{"formula": "amorphous WO3 with 4.1 OH/nm² (model of the native oxide on W)", "case": "reaction O-H* + MoF6 → O-MoF5* + HF, 1.46 nm² supercell, gas pressure 10 Pa", "xc": "transition-state theory on ωB97M-V//r2SCAN+rVV10", "remark": "r2SCAN+rVV10 missed its lab check on sticking probabilities; an upper limit; one patch of a glass that a learned potential made; with estimated vibrations", "Arrhenius activation energy of the reaction from the adsorbed state (250 °C) [eV]": 0.90, "log10 of the rate constant of the reaction from the adsorbed state in s⁻¹ (250 °C)": 2.2, "log10 of the reaction probability per collision (250 °C)": -9.4}
{"formula": "pair of neutral Pd and Ba atoms in vacuum", "case": "lowest-energy state found, zero impact parameter, as a function of c.m. collision energy", "xc": "scalar-relativistic CCSD(T)", "remark": "not checked against measurements; less sure, as one determinant describes the pair poorly", "distance of closest approach (at 1000 eV) [Å]": 0.726}